DFT results

| formula | symmetry | case | method | remark | result |
|---|---|---|---|---|---|
| HfO$_{2}$:Si (Pca2₁, Si on 6.25% of cation sites) | - | (111) film at +2% biaxial strain, one quasi-random Hf30Si2O64 cell | r²SCAN+rVV10 | the polar phase is strongly distorted | mass density ρ 9.933 g/cc; effective polar vibrational mode frequency 266 cm-1 |
| gas-phase dissociative ionization e⁻ + MgCl(SMe) → MgCl + SMe⁺ + 2 e⁻ | - | - | CCSD(T)//ωB97X-D3(BJ) | not checked against measurements | thermodynamic threshold energy at 0 K 12.42 eV |
| aminated monoclinic HfO2(001), with 3.8 bridging NH2 and 3.8 bridging OH per nm² | - | band of the O-H stretch of hydrogen-bonded OH bonded to two Hf (4 modes per cell), 1.1 nm² cell | DFT-PBEsol | not checked against measurements; rough, from few k-points | integrated IR absorption intensity per cell, summed over both in-plane polarisations 10000 km/mol |
| surface reaction CHCC(a) → CH(a) + C2(a) over Ni-terminated Ni$_{2}$Si(100) (δ phase, axes b < a < c) | - | - | RPBE//rev-vdW-DF2 | - | activation barrier relative to the adsorbed reactant 1.51 eV |
| the sublimation Al2(C8H15N2)2(Et)4(s) → Al2(C8H15N2)2(Et)4(g) (C8H15N2 has SMILES CCC(C)N=C1CCC[N-]1) | - | molecular crystal, space group P21/c, 2 formula units per primitive cell | r²SCAN-D4//rev-vdW-DF2 | the same calculation in rev-vdW-DF2 missed its lab check on differences between like compounds | vibrationless sublimation energy Δ$_{sub}$E at 0 K 142.9 kJ/mol; approximate solid-to-gas enthalpy change at 298 K (static energy change − 2RT) 138.0 kJ/mol; D4 dispersion contribution to the static sublimation energy 100.6 kJ/mol |
| Ru(0001) (clean surface) | - | reaction OctPO3H2 → C8H18O3P* + H* (by O-H scission; OctPO3H2 = octylphosphonic acid), 1.57 nm² cell, gas at 10 Pa | transition-state theory on optB88-vdW//r²SCAN+rVV10 | r2SCAN+rVV10 missed its lab check on sticking probabilities; crowded by its periodic images | log10(r$_{net}$ / s⁻¹) per site at 150 °C, competing reactions neglected 4.3; log10(r$_{net}$ / s⁻¹) per site at 250 °C, competing reactions neglected 4.2; log10(r$_{net}$ / s⁻¹) per site at 350 °C, competing reactions neglected 4.2; log10(r$_{net}$ / s⁻¹) per site at 450 °C, competing reactions neglected 4.1 |
| B2 RuAl | Pm-3m | Sn on Al's site | DFT-r2SCAN | not checked against measurements | one third of the trace of the isotropic elastic dipole tensor, Tr(P)/3 (positive if the defect expands the lattice) 9.0 eV |
| gas-phase reaction Si(OH)(OMe)3 → Si(OMe)3 + OH | - | - | a collision-limit estimate on ωB97M(2)//PBE0-D3(BJ) | not checked against measurements | log10 of the upper limit to the high-pressure-limit rate constant (s⁻¹) at 200 °C -45.3; log10 of the upper limit to the high-pressure-limit rate constant (s⁻¹) at 300 °C -34.3; log10 of the upper limit to the high-pressure-limit rate constant (s⁻¹) at 400 °C -26.5 |
| 4H-silicon carbide | - | Nb substituting for C (Nb$_\text{C}$), 4H polytype, quasi-cubic (k) C site, charge +1, Nb relaxed off the site | DFT-HSE06 | from a small supercell, whose images affect the defect strongly | shortest Nb–C distance among the neighbors of Nb and of its initial site 2.28 Å; stretching constant k(Nb–C) for the nearest C among atoms neighboring Nb or its starting site 9.2 eV/Å²; interatomic distance from Nb to each of its 2 nearest Si among the neighbours of Nb and of its original site 2.29 Å; longitudinal force constant between Nb and each of the 2 nearest Si atoms neighboring it or its starting site 16.3 eV/Å²; Nb–Si distance for the 3rd nearest Si atom among the neighbors of Nb and of its initial site 2.29 Å; longitudinal spring constant between niobium and its 3rd nearest silicon atom among the neighbors of its relaxed and initial positions 15.1 eV/Å² |
| tetragonal (P42/nmc) Hf$_{0.5}$Zr$_{0.5}$O$_{2}$ co-doped with Gd on 12.5% and Ge on 6.25% of the cation sites, with compensating vacancies on 3.12% of the O sites | - | stress-free, one quasi-random Hf13Zr13Gd4Ge2O62 cell | DFT-r2SCAN | the same calculation in r2SCAN+rVV10 missed its lab check; the tetragonal cell is distorted, and is tetragonal only on average | ε$_{r}$^S (static, mean) 33.3; smallest principal static relative permittivity, strain-clamped 25.2; middle principal static relative permittivity at fixed strain 35.2; maximum principal value of the clamped static dielectric tensor (constant strain) 39.5 |
| Al$_{9}$Co$_{2}$Sr | P6/mmm | r2SCAN structure | r²SCAN with spin–orbit coupling | - | ballistic-limit conductance per cross-sectional area, current crossing the (0001) plane 0.268 ×10¹⁵ S/m²; ballistic-limit conductance per cross-sectional area, current crossing the (10$\bar{1}$0) plane 0.185 ×10¹⁵ S/m²; ballistic-limit conductance per cross-sectional area, current crossing the (11$\bar{2}$0) plane 0.182 ×10¹⁵ S/m²; ballistic-limit conductance per cross-sectional area, current crossing the (10$\bar{1}$1) plane 0.261 ×10¹⁵ S/m² |
| (010) β-Ga$_{2}$O$_{3}$ hydroxylated to 5.8 bridging and 5.8 terminal OH/nm² | - | surface O atom (bonded to H and Ga, and to Mo of the adsorbate; 0.4 Å below the adsorbate-free surface's top heavy atom; one of 2 alike) beside the adsorbed product of the step O-H* + MoO2Cl2 → O-MoO2Cl* + HCl, coverage 0.73 per nm² | PBEsol ΔSCF on r²SCAN+rVV10 geometries | its lab check passed, but had no case like this; the product may have lower forms | binding energy E$_{b}$ of the oxygen 1s level with respect to the vacuum level of the surface without adsorbates (calibrated to one measured line) 537.02 eV; binding energy offset of the oxygen 1s photoemission peak from the substrate's own peak 1.25 eV |
| MgO | Fm-3m | Sb on Mg's site | DD-RSH-CAM | the host's gap may be too wide | transition level ε(3+/+) measured from the VBM 4.74 eV; transition level ε(3+/+) measured down from the CBM 3.78 eV; transition level ε(+/−) measured from the VBM 7.22 eV; transition level ε(+/−) measured down from the CBM 1.31 eV |
| a free-standing (100) film of 6 cation layers cut from monoclinic (P21/c) ZrO2 | - | with 1 × (3 O replaced by 2 N) on each face per 28 Å² cell | HSE06 on r²SCAN+rVV10 geometries | not checked against measurements | γ$_{surf}$ (mean of both faces, relative to the crystal and free NH3 and H2O at 0 K) 4.24 J/m^2; relative energy ΔE with the bulk m-phase (P21/c) and isolated NH$_{3}$ and H$_{2}$O at 0 K as reference states 1221.1 meV per cation; energy of the substituted film plus released H$_{2}$O minus that of the bare film plus consumed NH$_{3}$, per 3 O replaced by 2 N 4.519 eV; absolute vacuum-level difference between the two surfaces 0.00 eV; Δ(E$_{vac}$ − E$_{VBM}$) relative to the bare film (bulk VBM, mean of the two faces) -2.01 eV |
| amorphous InGaZnO$_{4}$ | - | O atom (bonded to 1 In, 1 Ga and 1 Zn; 3.04 Å from the defect) at an O vacancy (charge 0; the missing O was bonded to 1 In, 1 Ga and 1 Zn; nearest metals Ga at 1.8 Å, In at 2.1 Å, Zn at 2.4 Å, Ga at 2.8 Å and Ga at 3.2 Å) | DFT-r2SCAN | not checked against measurements; a learned potential made the glass; it may ionize in a larger cell; with the core hole its sign may differ | O 1s binding energy shift without final-state effects, relative to the O average in the defect-free film -0.23 eV; initial-state O 1s core-level shift (CLS) from the same atom's binding energy in the pristine structure 0.13 eV |
| zinc-blende InAs | F-43m | Ge on As's site, charge -1, no free-carrier scattering, 1e20 defects/cm³ | r²SCAN + T-matrix and Boltzmann transport | this method missed its lab check on dopants that give free carriers; the defect's scattering is probably a little low; the change in the bonds probably reaches beyond the atoms calculated; the host's gap nearly or wholly closes in this functional | lattice thermal conductivity κ$_{L}$ at 200 K 34.1 W/m·K; lattice thermal conductivity κ$_{L}$ at 400 K 15.4 W/m·K; lattice thermal conductivity κ$_{L}$ at 600 K 9.43 W/m·K |
| HF-mediated Ge–O cleavage of GeF$_{3}$-OSiH$_{3}$ in water (cluster model for the oxide of SiGe) | - | 3 further explicit waters, etchant at 1 mol/L, associative path | r²SCAN-D4/SMD//B3LYP-D4 | this method missed its lab check | activation free energy at 25 °C (largest rise from the reactants or any earlier minimum) 42.1 kJ/mol; log₁₀(k$_{TST}$/s⁻¹) per bond (25 °C, [etchant] = 1 M) 5.4 |
| amorphous indium gallium zinc oxide with an atomic ratio of In:Ga:Zn = 2:3:1 | - | O atom (bonded to 1 In, 1 Ga and 1 Zn at 1.80 to 2.16 Å), defect-free, quenched sample 1 | LAK on r²SCAN geometries | such values missed their lab check; a learned potential made the glass | ¹⁷O quadrupolar coupling constant C_Q 3.97 MHz |
| freestanding Hf$_{0.5}$Zr$_{0.5}$O$_{2}$ membrane with (112) faces and 8 cation layers, derived from the tetragonal P42/nmc polymorph | - | indexed on a 3.6 × 3.6 × 5.2 Å cell, Hf and Zr in alternate planes, with 3 H2O taken up on each face per 37 Å² cell | r²SCAN+rVV10 | not checked against measurements; it may have no barrier to the lower form; only metastable | avg. bond length of surface O (CN = 3) 2.07 Å; mean net Bader charge of surface O coordinated to 3 metal atoms -1.31 e; mean surface M–(μ_1-OH) distance 2.01 Å; average Bader charge of surface OH bonded to 1 cation -0.67 e; ⟨d$_{M}$–OH⟩ for surface μ_2-OH 2.18 Å; average Bader charge on surface OH groups coordinated to 2 metal atoms -0.69 e |
| diffusion of subsurface H toward the Si-terminated TaSi$_{2}$(10$\bar{1}$2) surface | - | 1.0 H atoms/nm², from its most stable site up to 2.15 Å deep to that on the surface | r²SCAN+rVV10 on rescaled rev-vdW-DF2 geometries | not checked against measurements | overall energy barrier without zero-point correction 0.15 eV |
| substitutional nitrogen impurity (N_O) in an amorphous oxide of In and Ga in the atomic ratio 1:1 | - | at an O site originally bonded to Ga at 1.90 Å, Ga at 1.92 Å, In at 2.24 Å | DFT-HSE06 | a learned potential made the glass; not checked against measurements, and a related check on crystals missed; a single hole may be bound too weakly; one site in one model; may include the glass's own relaxation; includes a lasting rearrangement of the glass | transition level ε(+/0) measured down from the CBM 0.53 eV; transition level ε(+/0) measured from the VBM 2.11 eV |
| amorphous SiO$_{2}$ with an areal OH density of 4.1 groups/nm² | - | reaction O-H* + (O)2WCl3* → (O)3WCl2* + HCl (later ligand exchange; following O-H* + WCl5 → O-WCl4* + HCl and then O-H* + O-WCl4* → (O)2WCl3* + HCl; the grafted W is bonded to two O of the surface), 1.45 nm² cell | r²SCAN+rVV10 | may be largely strain; one patch of a glass that a learned potential made | difference in zero-point energy between the separated products and the reactant state (products minus reactant) -0.14 eV |
| O substituting for one Al atom in the outermost atomic layer of Al-terminated Al$_{3}$Ti(110) | - | O relaxes off the site | r²SCAN+rVV10 on rescaled rev-vdW-DF2 geometries | the same calculation in rev-vdW-DF2 missed its lab check on pure metals | E$_{sub}$ (O from H$_{2}$O(g) − H$_{2}$(g), Al to Al(s)) -0.37 eV; E$_{segr}$ from a like site at 5.4 Å depth to this site (negative if exothermic) -2.01 eV |
| clean TiN(100) | - | reaction MoOCl4 → MoOCl3* + Cl* at a full inhibitor layer of butylphosphonic acid (bound by BuPO3H2 → PC4H10O3* + ½ H2; 5.6 per nm²), 1.78 nm² cell, gas at 10 Pa | transition-state theory on r²SCAN+rVV10 | not checked against measurements; a surface atom is drawn up, over an unknown barrier; each molecule is taken to wait as the bound ion; from a constrained structure, not a true saddle; its electronic state is in doubt; the adsorbed precursor is ionized, so this holds only at about one per cell; with estimated vibrations | Arrhenius activation energy of the surface reaction starting from the adsorbed state at 400 °C 6.03 eV; log10 of the attempt frequency for reaction from the adsorbed state in s⁻¹ at 400 °C 10.9; log k (base 10, k in s⁻¹) for the surface reaction from the adsorbed state at 400 °C -34.2 |